Computed values

- zircon DyVO$_4$: rev-vdW-DF2 elastic modulus C$_{33}$ 312 GPa, elastic modulus C$_{44}$ 46.3 GPa, elastic modulus C$_{66}$ 17.2 GPa; vs measured: C66 15 GPa (tetragonal I4_1/amd, 298 K, Brillouin scattering)